Q: What does r2SCAN meta-GGA give for Al$_5$As$_2$Sb$_3$ (space group R-3m) (-3% biaxial strain in the (11-20) plane)?
A: The volume is 20.6 Å³/atom.

Task: estimate the DFT (PBEsol) result for Ta2BeNb3 (space group R-3m).
Answer: volume 16.5 Å³/atom

Q: What does PBEsol+D3(BJ) give for Hg$_2$Cd$_3$Se$_5$ (space group R3m) (+1% biaxial strain in the (10-10) plane)?
A: The volume is 28.5 Å³/atom.

Task: estimate the MACE-MPA-0 (machine-learned potential) result for MgCaGe (space group P4/nmm).
Answer: volume 23.7 Å³/atom

Task: estimate the DFT (PBEsol) result for Ge$_5$Sn$_3$ (space group P-4m2).
Answer: volume 27.2 Å³/atom

Q: What does r2SCAN+rVV10 give for ScPt2Ag (space group P4/mmm)?
A: The volume is 16.1 Å³/atom.

Q: What does r2SCAN meta-GGA give for AuCl (space group I4$_1$/amd) (+1.5% biaxial strain in the (001) plane)?
A: The volume is 26.2 Å³/atom.

Task: estimate the DFT (PBEsol) result for 1T-SiTe$_2$.
Answer: volume 27.2 Å³/atom

Q: What does r2SCAN+D3(BJ) give for Zr$_6$Si$_2$P (space group P-62m)?
A: The volume is 19.1 Å³/atom.

Q: What does PET-MAD-S 1.6 (machine-learned potential) give for In3Al (space group Cmmm)?
A: The volume is 23.6 Å³/atom.

Task: estimate the HSE06 hybrid DFT result for MnCaF$_6$ (space group R-3) (remark: doubtful: two programs disagree under PBEsol).
Answer: volume 15.7 Å³/atom

Q: What does DFT (PBEsol) give for CaPdAg (space group Imma)?
A: The volume is 19.6 Å³/atom.